First-principles data

Q: What does HSE06 hybrid DFT give for Zr on Hf's site next to interstitial O in monoclinic HfO2 in P21/c (charge +1, spin 1/2, about C1 symmetry, nucleus: Hf with 8 O at 2.06 to 2.58 Å, 2.58 Å from the atom with the most spin) (remark: this charge is never the stable one; the isotropic part lacks core polarization)?
A: The principal component of A(¹⁷⁷Hf) with the smallest absolute value is -4.47 MHz, the ¹⁷⁷Hf principal hyperfine coupling constant (middle by magnitude) is -4.68 MHz and the ¹⁷⁷Hf principal hyperfine coupling constant (largest in magnitude) is -5.14 MHz.

Task: estimate the HSE06 hybrid DFT result for a Hf–Zn defect pair (HfAl–ZnAl) in w-AlN (charge +1, spin 1/2, about Cs symmetry, nucleus: Hf with 5 N at 2.02 to 2.94 Å, part of the defect, 4.98 Å from the atom with the most spin) (remark: the isotropic part lacks core polarization).
Answer: principal component of A(¹⁷⁷Hf) with the smallest absolute value 8.76 MHz, ¹⁷⁷Hf principal hyperfine coupling constant (middle by magnitude) 8.93 MHz and ¹⁷⁷Hf principal hyperfine coupling constant (largest in magnitude) 11.8 MHz

Q: What does HSE06 hybrid DFT give for a Ga–vacancy defect pair (GaHf–VO) in hafnium zirconium oxide HfZrO4 in Pc, no. 7 (polar orthorhombic phase, Hf and Zr in alternate (001) planes, charge +2, spin 1/2, on the O site with 2 Hf and 1 Zr at a mean 2.11 Å, about C1 symmetry, nucleus: Hf with 7 O at 2.01 to 2.41 Å, 2.41 Å from the atom with the most spin) (remark: the isotropic part lacks core polarization)?
A: The principal component of A(¹⁷⁷Hf) with the smallest absolute value is -8.31 MHz, the ¹⁷⁷Hf principal hyperfine coupling constant (middle by magnitude) is -8.77 MHz and the ¹⁷⁷Hf principal hyperfine coupling constant (largest in magnitude) is -10.5 MHz.

Q: What does HSE06 hybrid DFT give for a F–vacancy defect pair (FO–VO) in zircon-type HfSiO4 (charge -2, spin 1/2, about Cs symmetry, nucleus: Hf with 7 O at 2.20 to 2.72 Å and 1 Si at 2.51 Å, with the most spin) (remark: hardly checked against measurements for such a metal; the orbital term is left out, and may be large; the isotropic part lacks core polarization)?
A: The principal component of A(¹⁷⁷Hf) with the smallest absolute value is -32.2 MHz, the ¹⁷⁷Hf principal hyperfine coupling constant (middle by magnitude) is -44.6 MHz and the ¹⁷⁷Hf principal hyperfine coupling constant (largest in magnitude) is -73.4 MHz.